Within HISS, N on O's site in amorphous In-Ga oxide (In:Ga = 1:5) (at an O site originally bonded to Ga at 1.85 Å, Ga at 1.90 Å, Ga at 1.91 Å) (remark: a learned potential made the glass; not checked against measurements, and a related check on crystals missed; a single hole may be bound too weakly; one site in one model) is found to have a transition level ε(+/0) measured down from the CBM of 1.91 eV, a transition level ε(0/-) measured down from the CBM of 2.31 eV, a transition level ε(+/0) measured from the VBM of 2.36 eV and a transition level ε(0/-) measured from the VBM of 1.96 eV. one added water molecule (whole or as two hydroxyls) in amorphous In-Ga oxide (In:Ga = 1:2) (at a site beside a void where it rests at charge 0 as two hydroxyls, with O bonded to In at 2.12 Å, In at 2.17 Å, and O bonded to Ga at 1.93 Å, In at 2.19 Å) was studied in HISS (remark: a learned potential made the glass; not checked against measurements, and a related check on crystals missed; one site in one model), where its relative energy of the two-OH form (intact molecule taken as zero) equals -0.38 eV. Within RPBE//r2SCAN+rVV10, the removal of one surface atom as SiF4(g) on initially bare Si0.5Ge0.5(100), with buckled dimers (p(2×2)), after adsorbing 16.3 F per nm² (1.23 nm² cell) (remark: not checked against measurements; a rebuilt layer, which a real surface needn't reach; an upper bound; one random arrangement of the alloy) is found to have a lowest-energy removal cost among the sites examined, any ligands taken off the surface of 0.26 eV. an isolated Si⁰–V⁰ atom pair (lowest electronic state found, positive when V carries the partial positive charge) was studied in scalar-relativistic r2SCAN, where its dipole moment μ at an interatomic distance of 0.15 Å equals -1.53 D, its dipole moment μ at an interatomic distance of 0.2 Å equals 1.93 D, its dipole moment μ at an interatomic distance of 0.25 Å equals 2.45 D, its dipole moment μ at an interatomic distance of 0.3 Å equals -0.16 D, its dipole moment μ at an interatomic distance of 0.35 Å equals -0.39 D and its dipole moment μ at an interatomic distance of 0.4 Å equals 6.01 D.